Computed values

formula  space group  case  theory  mean atomic volume [Å3/atom]
Y₂Sc₅GaN₈  P4/mmm, no. 123  biaxial ε_∥ = +1%, (001) plane  DFT (PBEsol)  12.0
SnSi₅C₄Ge₂  P3m1, no. 156  biaxial ε_∥ = +3%, (101̄0) plane  DFT (PBE)  15.2